According to r²SCAN+rVV10, I4/mmm Na4OI2(001) on P213 FeSi(100) has a W_sep of 0.80 J m-2, a shortest interatomic distance across the interface of 2.66 Å and an interface dipole barrier of -1.09 eV.

According to r2SCAN meta-GGA, the a-Si0.6La0.4O1.8/Ge heterojunction (remark: a learned potential made the glass; this method failed its lab check) has an insulator density of 4.076 g/cc and an optical permittivity of the dielectric of 2.962.

At the r²SCAN+rVV10 with HSE06 band edges level, 1L HfSe2/Mo(111) (remark: this method failed a lab check: a barrier's change between two contacts, against spectra) shows a Schottky barrier Φn of 0.159 eV and a Schottky barrier Φp of 0.978 eV.

At the a dielectric-dependent hybrid with spin–orbit coupling level, the La0.5Bi0.5Sc0.5Lu0.5O3/Pb0.5Ba0.5ZrO3 heterojunction on La0.5Bi0.5Sc0.5Lu0.5O3(001) shows a valence band offset of La0.5Bi0.5Sc0.5Lu0.5O3 with respect to Pb0.5Ba0.5ZrO3 of 0.232 eV, a computed Eg(La0.5Bi0.5Sc0.5Lu0.5O3) of 3.942 eV and a computed Eg(Ba0.5Pb0.5ZrO3) of 4.225 eV.

At the HSE06 hybrid DFT level, NiSi(010)/Si(001) interface with Zr substituted for Ni (at a coverage of 1.69 × 10¹⁴ atoms cm⁻²) (remark: another sort of site lies lower; a nearly equal site gives another shift; this method puts another site lower; a lone dopant may differ; an idealized interface; the same calculation in r2SCAN failed its lab check) shows an electron Schottky barrier height of 0.80 eV and a valence-band Schottky barrier of 0.35 eV.

At the r²SCAN+rVV10 level, tetragonal La2O2Te(101) on a tetragonal BaTe2(112) substrate shows a W_sep of 0.81 J m-2, a shortest interatomic distance across the interface of 2.69 Å and an interface dipole barrier of -1.82 eV.

At the r²SCAN+rVV10 level, 1L MoTe2/Ta2Se shows a work per unit area to rigidly separate the interface of 0.356 J m-2, an equilibrium interlayer distance deq of 3.496 Å, a work function Φ of the contact of 3.785 eV and a sheet-induced vacuum level shift of 0.226 eV.

At the r²SCAN with HSE06 band edges level, Ta2Si on GaAs(001) (remark: this method failed its lab check) shows a Schottky barrier Φn of 0.48 eV and a Schottky barrier Φp of 0.74 eV.

At the r2SCAN meta-GGA level, the a-Si0.7B0.3O1.35N0.34/GaAs heterojunction (remark: a learned potential made the glass; this method failed its lab check) shows an insulator density of 2.200 g/cc and an optical permittivity of the dielectric of 2.382.

At the r²SCAN with HSE06 band edges level, NiAs in contact with H-terminated diamond(001) (remark: this method failed its lab check) shows a Schottky barrier Φn of 4.89 eV and a Schottky barrier Φp of 0.41 eV.

According to r²SCAN+rVV10 with HSE06 band edges, tetragonal Sr3Ti2O7(001) deposited on monoclinic ZnAs2(100) has a valence band offset of Sr3Ti2O7 with respect to ZnAs2 of -2.73 eV and a conduction band offset of Sr3Ti2O7 with respect to ZnAs2 of -0.16 eV.

According to r²SCAN+rVV10 with HSE06 band edges, pyrochlore La2Zr2O7(110) deposited on orthorhombic Sb2S3(100) has a valence band offset of La2Zr2O7 with respect to Sb2S3 of -1.83 eV and a conduction band offset of La2Zr2O7 with respect to Sb2S3 of 1.93 eV.